DFT results

When the band of the twist of CH2 bonded to two C (one mode per cell) at the reacting site after the step O-H* + Si(nPr)Cl3 → O-Si(nPr)Cl2* + HCl on alpha-cristobalite SiO$_{2}$ (101) surface carrying 4.9 × 10¹⁴ single silanols/cm² (slab model with a cell area of 1.6 nm²) is calculated with r2SCAN+rVV10 (remark: the product may have lower forms), the proportion of the band due to the named motion is 71 %.